Calculated properties

r2SCAN run on O7SrW2 (space group P-1) finished: density = 6.51 g/cm³, energy above competing phases = 30 meV/atom, cohesive energy = 6.39 eV/atom
r²SCAN+U run on AlCr4LiO6 (space group C222) finished: density = 4.20 g/cm³, energy above competing phases = 84 meV/atom
r2SCAN run on AlMn2Pt (space group P63/mmc) finished: density = 9.32 g/cm³, energy above competing phases = 71 meV/atom, cohesive energy = 4.49 eV/atom, states at Fermi level = 0.46 per eV per atom
r2SCAN run on ordered CsGe0.5Si0.5 (space group C2/c) finished: density = 3.77 g/cm³, energy above competing phases = 16 meV/atom, cohesive energy = 2.71 eV/atom
r2SCAN run on Zn2Au2O3 (space group C2/m) finished: density = 10.13 g/cm³, energy above competing phases = 56 meV/atom, cohesive energy = 3.54 eV/atom, states at Fermi level = 0.07 per eV per atom
r2SCAN run on Mo3Ni3P2S (space group P-62m) finished: density = 8.44 g/cm³, cohesive energy = 4.94 eV/atom, states at Fermi level = 0.938 per eV per atom
r²SCAN+U run on ClCo4Na6O9 (space group Cm) finished: density = 3.63 g/cm³, states at Fermi level = 0.221 per eV per atom
r2SCAN run on MnO2 (space group P-31m) finished: density = 5.38 g/cm³, energy above competing phases = 65 meV/atom, cohesive energy = 4.91 eV/atom; vs experiment: MnO2 (phase not stated): density = 5 g/cm³ (298 K); MnO2 (tetragonal, P42/mnm): cohesive energy = 4.4716 eV per atom (0 K)